Calculated properties

With r2SCAN, we obtain for an O atom (neighbours Ga at 1.88 Å (which has 5 O), Ga at 1.89 Å (3 O), Ga at 1.95 Å (6 O); 3.36 Å from the defect) at an O vacancy (charge +1; the missing O was bonded to 2 Ga; nearest metals Ga at 1.9 Å, Ga at 2.9 Å, Ga at 3.1 Å, Ga at 3.4 Å and Ga at 3.5 Å) in Ga2O3 in the amorphous phase (remark: a learned potential made the glass; this form is never the stable one in HSE06) an atomic s spin population ρs in the PAW sphere of 0.005 electrons and a p contribution to the atom's net spin in its projector augmented-wave (PAW) sphere of 0.068 electrons.
With HSE06 on r2SCAN geometries, we obtain for an In atom (neighbours O at 2.03, 2.04, 2.07 and 2.31 Å; nearest metal In at 3.18 Å; 2.18 Å from the defect) at an O vacancy (charge +1; the missing O was bonded to 1 In, 1 Ga and 2 Zn; nearest metals Ga at 1.9 Å, In at 2.2 Å, Zn at 2.4 Å, Zn at 2.6 Å and Ga at 3.4 Å) in amorphous InGaZnO4 quenched at 270 K/ps (remark: a learned potential made the glass; this form is never the stable one in HSE06) an atomic s spin population ρs in the PAW sphere of 0.014 electrons, a p contribution to the atom's net spin in its projector augmented-wave (PAW) sphere of 0.013 electrons and a net spin of d character in the atom's projector augmented-wave sphere of 0.006 electrons.
Calculations on an In atom (neighbours O at 2.16, 2.21, 2.22, 2.24, 2.25 and 2.29 Å; nearest metal Ga at 3.13 Å; 4.91 Å from the defect) at an O vacancy (charge +1; the missing O was bonded to 1 In, 1 Ga and 1 Zn; nearest metals Zn at 1.7 Å, Ga at 2.0 Å, In at 2.2 Å, Ga at 2.8 Å and Zn at 3.5 Å) in amorphous mixed oxide of indium, gallium and zinc in the atomic proportions 2:1:1 with r2SCAN (remark: a learned potential made the glass; it may ionize in a larger cell; this form is never the stable one in HSE06) yield an atomic s spin population ρs in the PAW sphere of 0.002 electrons, a p contribution to the atom's net spin in its projector augmented-wave (PAW) sphere of 0.001 electrons and a net spin of d character in the atom's projector augmented-wave sphere of 0.001 electrons.
Calculations on a Zn atom (neighbours O at 1.97, 1.97, 2.01 and 2.10 Å; nearest metal Ga at 3.11 Å; 3.7 Å from the defect) at an O vacancy holding one H (charge 0; as H on metal; the missing O was bonded to 2 Ga and 1 Zn; nearest metals Zn at 1.4 Å, Ga at 1.9 Å, Ga at 2.3 Å, Zn at 3.1 Å and Zn at 3.7 Å) in amorphous mixed oxide of indium, gallium and zinc in the atomic proportions 1:3:2 with r2SCAN (remark: a learned potential made the glass; this form is never the stable one in HSE06) yield an atomic s spin population ρs in the PAW sphere of 0.003 electrons, a p contribution to the atom's net spin in its projector augmented-wave (PAW) sphere of 0.004 electrons and a net spin of d character in the atom's projector augmented-wave sphere of 0.003 electrons.
With r2SCAN, we obtain for a Zn atom (neighbours O at 2.00, 2.13, 2.14 and 2.24 Å; nearest metal Zn at 2.81 Å; 1.55 Å from the defect) with the most spin in its sphere at an O vacancy (charge +1; the missing O was bonded to 1 Ga and 3 Zn; nearest metals Zn at 1.6 Å, Zn at 1.7 Å, Zn at 2.4 Å, Ga at 3.1 Å and Ga at 3.3 Å) in amorphous GaZnO_x (Ga/Zn = 1/1) (remark: a learned potential made the glass; this form is never the stable one in HSE06) an atomic s spin population ρs in the PAW sphere of 0.073 electrons, a p contribution to the atom's net spin in its projector augmented-wave (PAW) sphere of 0.054 electrons and a net spin of d character in the atom's projector augmented-wave sphere of 0.006 electrons.
Calculations on an O atom (neighbours In at 2.06 Å (which has 5 O), In at 2.10 Å (4 O), In at 2.13 Å (6 O); 3.39 Å from the defect) at an O vacancy (charge +1; the missing O was bonded to 3 In and 1 Zn; nearest metals Zn at 1.9 Å, In at 2.1 Å, In at 2.4 Å, In at 2.7 Å and Zn at 3.6 Å) in amorphous In-Ga-Zn oxide (In:Ga:Zn = 1:1:2) with r2SCAN (remark: a learned potential made the glass; it may ionize in a larger cell; this form is never the stable one in HSE06) yield an atomic s spin population ρs in the PAW sphere of 0.006 electrons and a p contribution to the atom's net spin in its projector augmented-wave (PAW) sphere of 0.053 electrons.
Calculations on an In atom (neighbours O at 2.06, 2.08, 2.10, 2.19 and 2.27 Å; nearest metal Zn at 3.07 Å; 4.53 Å from the defect) at interstitial H (charge 0; as H on metal; nearest metals Zn at 1.7 Å, Zn at 2.1 Å, Zn at 2.8 Å, Zn at 3.0 Å and Zn at 3.1 Å) in amorphous In-Zn oxide (In:Zn = 1:3) with r2SCAN (remark: a learned potential made the glass; the structure isn't a minimum in HSE06; this form is never the stable one in HSE06) yield an atomic s spin population ρs in the PAW sphere of -0.001 electrons, a p contribution to the atom's net spin in its projector augmented-wave (PAW) sphere of 0.000 electrons and a net spin of d character in the atom's projector augmented-wave sphere of 0.001 electrons.
Calculations on a Ga atom (neighbours O at 1.85, 1.86 and 1.86 Å; nearest metal Zn at 2.72 Å; 1.78 Å from the defect) with the most spin in its sphere at an O vacancy (charge +1; the missing O was bonded to 1 Ga and 2 Zn; nearest metals Zn at 1.6 Å, Ga at 1.8 Å, Zn at 2.4 Å, Zn at 2.6 Å and Ga at 2.8 Å) in amorphous mixed oxide of indium, gallium and zinc in the atomic proportions 1:3:6 with HSE06 on r2SCAN geometries (remark: a learned potential made the glass; this form is never the stable one in HSE06) yield an atomic s spin population ρs in the PAW sphere of 0.094 electrons, a p contribution to the atom's net spin in its projector augmented-wave (PAW) sphere of 0.117 electrons and a net spin of d character in the atom's projector augmented-wave sphere of 0.009 electrons.
With r2SCAN, we obtain for an O atom (neighbours Ga at 1.82 Å (which has 3 O), Ga at 1.90 Å (6 O), In at 2.16 Å (6 O); 3.12 Å from the defect) at an O vacancy (charge +1; the missing O was bonded to 2 In and 2 Ga; nearest metals Ga at 1.7 Å, In at 2.0 Å, In at 2.4 Å, Ga at 2.5 Å and Ga at 3.4 Å) in amorphous InGaO_x (In/Ga = 1/2) (remark: a learned potential made the glass; this form is never the stable one in HSE06) an atomic s spin population ρs in the PAW sphere of 0.003 electrons and a p contribution to the atom's net spin in its projector augmented-wave (PAW) sphere of 0.044 electrons.
With LAK on r2SCAN geometries, we obtain for a Ga atom (neighbours O at 1.85, 1.86, 1.91 and 1.96 Å; nearest metal Ga at 2.78 Å; 1.59 Å from the defect) at an O vacancy (charge +1; the missing O was bonded to 2 Ga and 1 Zn; nearest metals Ga at 1.6 Å, Ga at 1.7 Å, Zn at 2.2 Å, Ga at 2.9 Å and Ga at 3.2 Å) in amorphous GaZnO_x (Ga/Zn = 5/1) (remark: a learned potential made the glass; this form is never the stable one in HSE06) an atomic s spin population ρs in the PAW sphere of 0.043 electrons, a p contribution to the atom's net spin in its projector augmented-wave (PAW) sphere of 0.045 electrons and a net spin of d character in the atom's projector augmented-wave sphere of 0.012 electrons.
With HSE06 on r2SCAN geometries, we obtain for an In atom (neighbours O at 2.09, 2.11, 2.13 and 2.36 Å; nearest metal Ga at 3.09 Å; 1.88 Å from the defect) at an O vacancy (charge +1; the missing O was bonded to 1 In and 2 Ga; nearest metals Ga at 1.8 Å, In at 1.9 Å, Ga at 2.8 Å, Ga at 3.2 Å and Ga at 3.6 Å) in amorphous mixed oxide of indium, gallium and zinc in the atomic proportions 2:3:1 (remark: a learned potential made the glass; this form is never the stable one in HSE06) an atomic s spin population ρs in the PAW sphere of 0.075 electrons, a p contribution to the atom's net spin in its projector augmented-wave (PAW) sphere of 0.060 electrons and a net spin of d character in the atom's projector augmented-wave sphere of 0.008 electrons.
Calculations on an O atom (neighbours Ga at 1.92 Å (which has 4 O), Ga at 1.94 Å (4 O), In at 2.34 Å (5 O), In at 2.38 Å (6 O); 3.14 Å from the defect) at an O vacancy holding two H (charge +1; as H2; the missing O was bonded to 1 In, 1 Ga and 1 Zn; nearest metals Ga at 2.0 Å, Zn at 2.0 Å, In at 2.9 Å, Ga at 3.1 Å and Ga at 3.2 Å) in amorphous mixed oxide of indium, gallium and zinc in the atomic proportions 1:2:1 with HSE06 on r2SCAN geometries (remark: a learned potential made the glass; this form is never the stable one in HSE06) yield an atomic s spin population ρs in the PAW sphere of 0.004 electrons and a p contribution to the atom's net spin in its projector augmented-wave (PAW) sphere of 0.045 electrons.
With r2SCAN, we obtain for a Zn atom (neighbours O at 1.87, 1.98, 1.98 and 2.06 Å; nearest metal Zn at 2.60 Å; 4.36 Å from the defect) at interstitial H (charge 0; as H on metal; nearest metals Zn at 1.7 Å, Zn at 1.8 Å, Zn at 2.1 Å, Zn at 3.5 Å and Ga at 3.5 Å) in amorphous mixed oxide of indium, gallium and zinc in the atomic proportions 2:1:3 (remark: a learned potential made the glass; the structure isn't a minimum in HSE06; this form is never the stable one in HSE06) an atomic s spin population ρs in the PAW sphere of -0.007 electrons, a p contribution to the atom's net spin in its projector augmented-wave (PAW) sphere of -0.003 electrons and a net spin of d character in the atom's projector augmented-wave sphere of 0.044 electrons.